First-principles data

At the rev-vdW-DF2 level, the band of the O-H stretch of OH bonded to Hf (the 2nd highest in wavenumber of 3 such; one mode per cell) at the reacting site before the step Hf-O-H* + ZnEt2 → Hf-O-ZnEt* + C2H6 (earlier: HfCl4 binds at O-H and loses Cl as HCl, then H2O replaces the grafted group's Cl with OH, releasing HCl (three times)) on α-cristobalite SiO2(101) with 4.9 single silanols per nm² (1.6 nm² cell) (remark: such values missed their lab check in r2SCAN+rVV10) shows a harmonic wavenumber of 3728 cm-1.
At the rev-vdW-DF2 level, the band of the bend of OH bonded to Ga and In (the higher in wavenumber of 2 such; one mode per cell) at the reacting site after the step O-H* + O-MoO2Cl* → (O)2MoO2* + HCl (earlier: MoO2Cl2 binds at O-H and loses Cl as HCl) on amorphous InGaZnO4 with 6.9 OH per nm² (1.2 nm² cell) (remark: such values missed their lab check in r2SCAN+rVV10; one small patch, and a learned potential made the glass; the product may have lower forms) shows a harmonic wavenumber of 1048 cm-1.
At the r²SCAN+rVV10 level, the band of the O-H stretch of hydrogen-bonded OH bonded to two Hf (one mode per cell) at the reacting site before the step N-H* + SiMe3(NMe2) → N-SiMe3* + HNMe2 on aminated monoclinic HfO2(001) with 3.8 bridging NH2 and 3.8 bridging OH per nm² (1.1 nm² cell) (remark: such values missed their lab check in r2SCAN+rVV10) shows a harmonic wavenumber of 3078 cm-1 and a harmonic wavenumber with D in place of H of 2246 cm-1.
According to PBEsol, the band of the rock of CH3 bonded to N (the 3rd highest in wavenumber of 3 such; one mode per cell) at the reacting site after the step SiMe3* → SiMe2* + Me* (earlier: SiMe3(NMe2) dissociates at its bond to NMe2) on clean Ir(111) surface (1.0 nm² cell) (remark: such values missed their lab check in r2SCAN+rVV10; the product may have lower forms) has a harmonic wavenumber of 1024 cm-1.
According to PBEsol, the band of the O-H stretch of weakly hydrogen-bonded OH bonded to Al (3 modes per cell) at the reacting site before the step O-H* + SiMe3(NMe2) → O-SiMe3* + HNMe2 on (10-10) face of AlN whose topmost Al atoms each carry one OH and whose topmost N atoms each carry one H (0.9 nm² cell) has a harmonic wavenumber (intensity-weighted mean) of 3616 cm-1.
At the HSE06 level, a substitutional As dopant complexed with a substitutional P dopant in Ge (at the measured lattice, charge 0, C3v symmetry, local vibrational mode: the only one, 2-fold degenerate) shows a harmonic wavenumber (64-site cell, one k-point) of 401 cm-1.
At the RPBE at r²SCAN's lattice level, B on Ga's site next to interstitial N in wurtzite GaN [P63mc] (charge -1, Cs symmetry, local vibrational mode: the 2nd highest of 10, shared by the defect's N and B) shows a harmonic wavenumber of 887 cm-1.
According to RPBE at r²SCAN's lattice, N substituting for O complexed with Si substituting for La in hexagonal La2O3 [P-3m1, trigonal] (charge -2, at a 6-fold site of O, C1 but nearly Cs symmetry, local vibrational mode: the 3rd highest of 3, mainly a stretch of O-Si) (remark: its lab check passed, but had no case like this) has a harmonic wavenumber of 578 cm-1.
According to r2SCAN, Mg substituting for In complexed with Si substituting for In in bixbyite In2O3 [Ia-3, cubic] (charge 0, C1 symmetry, local vibrational mode: the 2nd highest of 6 found about its light atoms, mainly a stretch of O-Si) (remark: its lab check passed, but had no case like this; the structure may be metastable in r2SCAN; further local modes may be missing) has a harmonic wavenumber of 768 cm-1, a harmonic wavenumber (³⁰Si in place of ²⁸Si at the defect's Si) of 763 cm-1 and a harmonic wavenumber (¹⁸O in place of ¹⁶O at an O 1.69 Å from the defect's Si) of 754 cm-1.
At the r2SCAN level, an Al vacancy complexed with H in an interstitial position in rhombohedral LaAlO3 [R-3c, rhombohedral] (charge -2, C1 symmetry, local vibrational mode: the only one, mainly a stretch of O-H) (remark: the structure changed as it relaxed) shows a harmonic wavenumber of 3488 cm-1, a harmonic wavenumber (D in place of the defect's H) of 2540 cm-1 and a harmonic wavenumber (¹⁸O in place of ¹⁶O at an O 0.98 Å from the defect's H) of 3476 cm-1.
At the PBEsol at r²SCAN's lattice level, C on the Si site complexed with H in an interstitial position in 3C-SiC (3C polytype, charge +1, C3v symmetry, local vibrational mode: the highest of 4, mainly a stretch of C-H) shows a harmonic wavenumber (90-site cell, one k-point) of 2913 cm-1.
According to r2SCAN, As substituting for Te complexed with P substituting for Te in CdTe (charge +2, C1 symmetry, local vibrational mode: the 2nd highest of 5 found about its light atoms, mainly a stretch of Cd-P) (remark: the defect has a further local mode, which wasn't calculated) has a harmonic wavenumber of 320 cm-1 and a harmonic wavenumber (64-site cell, one k-point) of 321 cm-1.
At the PBEsol level, the band of the bend of CH bonded to two C and two W (mixed with the bend of CH bonded to two C and W; C-C stretch of CH bonded to two C and W; the 2nd highest in wavenumber of 5 such; one mode per cell) at the reacting site after the step RuCp2 → Ru(C5H5)* + C5H5* on clean W(110) surface (1.1 nm² cell) (remark: such values missed their lab check in r2SCAN+rVV10; the product may have lower forms) shows a harmonic wavenumber of 1004 cm-1.
At the r²SCAN+rVV10 level, the band of the umbrella of GeH3 bonded to Si (one mode per cell) at the reacting site after the step GeH4(g) → GeH3* + H* (at the two atoms of one dimer (bare Si and bare Sn)) on pristine Si(001)(2×1) (2.4 nm² cell) (remark: the product may have lower forms) shows a harmonic wavenumber of 762 cm-1 and a harmonic wavenumber with D in place of H of 547 cm-1.
According to PBEsol at r²SCAN's lattice, N substituting for O complexed with P substituting for Si in hafnon (HfSiO4) (charge 0, Cs symmetry, local vibrational mode: the 2nd highest of 2, in a phonon gap) (remark: its lab check passed, but had no case like this; may lie within the host's longitudinal optical band) has a harmonic wavenumber of 684 cm-1.
According to r²SCAN+rVV10, the band of the bend of CH bonded to two C and Ru (mixed with the wag of CH2 bonded to two C; the 3rd highest in wavenumber of 7 such; one mode per cell) at the reacting site after the step Ru(chd)(CO)3 → Ru(chd)(CO)2* + CO (chd = 1,3-cyclohexadiene) on OH-terminated α-Al2O3(0001) with 15.3 bridging OH nm⁻² (1.4 nm² cell) (remark: such values missed their lab check in r2SCAN+rVV10; the product may have lower forms) has a harmonic wavenumber of 1173 cm-1 and a harmonic wavenumber with D in place of H of 845 cm-1.
According to PBEsol, the band of the rock of NH2 bonded to Hf and Si (mixed with the twist of NH2 bonded to Hf and Si; one mode per cell) at the reacting site before the step N-H* + N-HfCl3* → (N)2HfCl2* + HCl (earlier: HfCl4 binds at N-H and loses Cl as HCl) on NH2/NH-terminated β-Si3N4(0001) (6.0 NH2 nm⁻², 6.0 NH nm⁻²) (1.5 nm² cell) (remark: such values missed their lab check in r2SCAN+rVV10) has a harmonic wavenumber of 826 cm-1.
According to r2SCAN, N substituting for Se complexed with a Se vacancy in 2H-WSe2 [P63/mmc, hexagonal] (2H polytype, at the measured lattice, charge 0, C1 but nearly C3v symmetry, local vibrational mode: the 3rd highest of 3) has a harmonic wavenumber of 451 cm-1 and a harmonic wavenumber (¹⁵N in place of ¹⁴N at the defect's N) of 439 cm-1.
At the PBEsol at r²SCAN's lattice level, H in an interstitial position complexed with H in an interstitial position in HfZrO4 [Pc, monoclinic] (polar orthorhombic phase, Hf and Zr in alternate (001) planes, charge -2, C1 symmetry, local vibrational mode: the 3rd highest of 6) shows a harmonic wavenumber (96-site cell, one k-point) of 1320 cm-1.
At the rev-vdW-DF2 level, the band of the symmetric Si-H stretch of SiH2 bonded to two Si (one mode per cell) at the reacting site after the step Si2H6(g) → Si2H5* + H* (at the two atoms of one dimer (bare Si and bare Si)) on clean Si0.5Ge0.5(001)-2×1 (2.5 nm² cell) (remark: the product may have lower forms) shows a harmonic wavenumber of 2106 cm-1.
At the r2SCAN level, Nb substituting for Zr complexed with Si substituting for Zr in monoclinic ZrO2 [P21/c, monoclinic] (charge 0, C1 symmetry, local vibrational mode: the 2nd highest of 2, mainly a stretch of O-Si) (remark: its lab check passed, but had no case like this) shows a harmonic wavenumber of 874 cm-1, a harmonic wavenumber (³⁰Si in place of ²⁸Si at the defect's Si) of 866 cm-1 and a harmonic wavenumber (¹⁸O in place of ¹⁶O at an O 1.65 Å from the defect's Si) of 844 cm-1.
According to r2SCAN, N substituting for O complexed with Si substituting for Y in bixbyite Y2O3 (charge 0, C1 symmetry, local vibrational mode: the 2nd highest of 4, mainly a stretch of O-Si) (remark: its lab check passed, but had no case like this) has a harmonic wavenumber of 714 cm-1, a harmonic wavenumber (¹⁵N in place of ¹⁴N at the defect's N) of 713 cm-1, a harmonic wavenumber (³⁰Si in place of ²⁸Si at the defect's Si) of 710 cm-1 and a harmonic wavenumber (¹⁸O in place of ¹⁶O at an O 1.72 Å from the defect's Si) of 690 cm-1.
At the r²SCAN+rVV10 level, the band of the umbrella of CH3 bonded to N (2 modes per cell) at the reacting site before the step NMe2* → NMe* + CH3* (earlier: NMe2 is adsorbed alone) on bare Mo(110) (1.1 nm² cell) (remark: such values missed their lab check in r2SCAN+rVV10) shows a harmonic wavenumber (intensity-weighted mean) of 1445 cm-1 and a harmonic wavenumber with D in place of H of 1112 cm-1.
At the HSE06 at r²SCAN's lattice level, Be substituting for Ga complexed with an O vacancy in beta-Ga2O3 (charge -1, at a 6-fold site of Ga and a 3-fold site of O, C1 but nearly Cs symmetry, local vibrational mode: the 2nd highest of 2) (remark: its lab check passed, but had no case like this) shows a harmonic wavenumber of 883 cm-1.